Simulation summary

Formula, Space group, Theory, Narrowing of the HSE06 gap on aligning the spins [eV], HSE06 gap with parallel spins [eV]
NaCrF4, P21/c, DFT-HSE06, 0.53, 4.54